Compound  Symmetry  System  Theory  Result
MgMnRhPt intermetallic  #216  -  MACE-MPA-0 (machine-learned potential)  shear modulus (Hill average) 50.88 GPa; Young's modulus (Hill average) 137.6 GPa; elastic constant C11 179.7 GPa; elastic constant C12 143.2 GPa; elastic constant C44 98.02 GPa; Poisson's ratio (Hill average) 0.352
tungsten molybdenum silicide WMo4Si3  #140  (1 0 1) face, 8.7 Å film  PBEsol  work function 4.54 eV